r²SCAN+rVV10 with HSE06 band edges gives 1L-MoTeS/1L-W0.75Mo0.25Se2 an electron barrier from the lower sheet into the upper of -1.106 eV.
r²SCAN+rVV10 with HSE06 band edges predicts that 1L-CdPSe3/1L-WSe2 has an electron barrier from the lower sheet into the upper of -0.326 eV.
r²SCAN+rVV10 with HSE06 band edges predicts that 1L-phosphorene/1L-MoSeTe has an electron barrier from the lower sheet into the upper of -0.365 eV.
r²SCAN+rVV10 with HSE06 band edges gives MoSe2 on InSe an electron barrier from the lower sheet into the upper of 0.227 eV.
r²SCAN+rVV10 with HSE06 band edges predicts that 1L-ZrSeS/1L-W0.75Mo0.25Se2 has an electron barrier from the lower sheet into the upper of -1.216 eV.
r²SCAN+rVV10 with HSE06 band edges predicts that 1L-WSi2N4/1L-MoTeS has an electron barrier from the lower sheet into the upper of 1.820 eV.
r²SCAN+rVV10 with HSE06 band edges predicts that 1L-PtSSe/1L-HfSe2 has an electron barrier from the lower sheet into the upper of 0.828 eV.
r²SCAN+rVV10 with HSE06 band edges gives 1L-W0.75Mo0.25Se2/1L-PtTeSe an electron barrier from the lower sheet into the upper of 0.868 eV.
r²SCAN+rVV10 with HSE06 band edges predicts that 1L-PtSSe/1L-HfNI has an electron barrier from the lower sheet into the upper of 0.025 eV.
r²SCAN+rVV10 with HSE06 band edges predicts that 1L-ZrSe2/1L-In2Se3-tet has an electron barrier from the lower sheet into the upper of -0.901 eV.
r²SCAN+rVV10 with HSE06 band edges gives 1L-CdI2/1L-BiI3 an electron barrier from the lower sheet into the upper of 1.095 eV.
r²SCAN+rVV10 with HSE06 band edges predicts that 1L-PtSeTe/1L-HfSeS (remark: unreliable, as it has next to no gap) has an electron barrier from the lower sheet into the upper of 0.920 eV.
r²SCAN+rVV10 with HSE06 band edges gives 1L-HgI2/1L-SnS an electron barrier from the lower sheet into the upper of -0.870 eV.
r²SCAN+rVV10 with HSE06 band edges gives 1L-WTe2/1L-WTeS an electron barrier from the lower sheet into the upper of 0.712 eV.
r²SCAN+rVV10 with HSE06 band edges predicts that 1L-W0.75Mo0.25Te2/1L-HfSe2 (remark: unreliable, as it has next to no gap) has an electron barrier from the lower sheet into the upper of 1.056 eV.
r²SCAN+rVV10 with HSE06 band edges predicts that 1L-SnS2/1L-PtSSe has an electron barrier from the lower sheet into the upper of -1.039 eV.
r²SCAN+rVV10 with HSE06 band edges gives 1L-PtSeS/1L-GaSe an electron barrier from the lower sheet into the upper of -1.177 eV.
r²SCAN+rVV10 with HSE06 band edges gives 1L-PtTeSe/1L-PdSe2 an electron barrier from the lower sheet into the upper of -0.703 eV.
r²SCAN+rVV10 with HSE06 band edges gives 1L-W0.25Mo0.75S2/1L-HfS2 an electron barrier from the lower sheet into the upper of 0.759 eV.
r²SCAN+rVV10 with HSE06 band edges gives 1L-W0.25Mo0.75S2/1L-WSe2 an electron barrier from the lower sheet into the upper of -0.557 eV.
r²SCAN+rVV10 with HSE06 band edges predicts that HfNI on ZrS3 has an electron barrier from the lower sheet into the upper of 0.763 eV.
r²SCAN+rVV10 with HSE06 band edges gives 1L-W0.75Mo0.25Te2/1L-MoSTe an electron barrier from the lower sheet into the upper of -0.319 eV.
r²SCAN+rVV10 with HSE06 band edges predicts that 1L-TeO2/1L-HfS3 has an electron barrier from the lower sheet into the upper of 1.688 eV.
r²SCAN+rVV10 with HSE06 band edges predicts that MoTe2 on MoSe2 has an electron barrier from the lower sheet into the upper of 0.045 eV.